DFT results

formula; space group; case; theory; remark; formation energy [eV]
Cd3SnSe4; P4/mmm, tetragonal; neutral vacant Se site (Vac_Se) (next to 2 Cd and 4 Sn), 32-atom cell, from the pure elements; PET-MAD-S 1.6 (machine-learned potential); -; 1.9
ordered In0.25Al0.75P0.5Sb0.5; P3m1, trigonal; neutral In antisite on the P site (In_P) (next to 3 Al and 1 In), 32-atom cell, from the pure elements; TM; doubtful; 2.7
CuIrS2; P21/m; neutral S vacancy (site 2 of 2), 32-atom cell, from the pure elements; r²SCAN-L; doubtful: it includes the strain energy of another functional's geometry; 2.3
Ba5Ag2Sn; Fmmm; neutral Ba vacancy (site 1 of 3), 32-atom cell, from the pure elements; PET-OMAD-S (machine-learned potential); -; 0.6
Y10Ga3Sb3; P-62m, hexagonal; neutral H interstitial (H_i), 32-atom cell, from the pure elements; mBEEF; doubtful: it includes the strain energy of another functional's geometry; -0.8
RuAgBi2O6; R3, rhombohedral; neutral F interstitial (F_i), 30-atom cell, from the pure elements; DFT-r2SCAN; -; -1.2
SrPt3Ga2; P6/mmm, hexagonal; neutral vacant Sr site (Vac_Sr), 36-atom cell, from the pure elements; DFT-r2SCAN; -; 3.3
zinc indium selenide; P-42m, tetragonal; neutral vacant Se site (Vac_Se), 28-atom cell, from the pure elements; SevenNet-0 (machine-learned potential); -; 1.9
ordered InP0.75Sb0.25; P1, triclinic; neutral vacant In site (Vac_In) (site 2 of 4), 32-atom cell, from the pure elements; DFT-r2SCAN; -; 2.6
Y4AuGaO; P21/m, monoclinic; neutral vacant Y site (Vac_Y) (next to 1 Au and 1 O), 28-atom cell, from the pure elements; r²SCAN+SOC; doubtful: it includes the strain energy of another functional's geometry; 3.0
MgY3Sc3Se8; R-3m, rhombohedral; neutral H interstitial (H_i), 30-atom cell, from the pure elements; DFT-PBEsol; -; 0.3
Na16Ba6N; Im-3m, cubic; neutral H interstitial (H_i), 46-atom cell, from the pure elements; SG4; doubtful: it includes the strain energy of another functional's geometry; -0.7
Sc4HfTiO10; Cm; neutral O vacancy (site 5 of 10), 48-atom cell, from the pure elements; DFT-PBEsol; -; 6.6
CaPdRuGe2; I-4m2; neutral Ge interstitial, 25-atom cell, from the pure elements; r²SCAN+SOC; doubtful: it includes the strain energy of another functional's geometry; 3.7
LiZnBO3; P-1, triclinic; neutral Li antisite on the Zn site (Li_Zn) (3-fold site), 48-atom cell, from the pure elements; r²SCAN+D3(BJ); -; 0.8
NaTlCdTe2; C2/m, monoclinic; neutral vacant Tl site (Vac_Tl), 30-atom cell, from the pure elements; r²SCAN+SOC; doubtful: it includes the strain energy of another functional's geometry; 1.2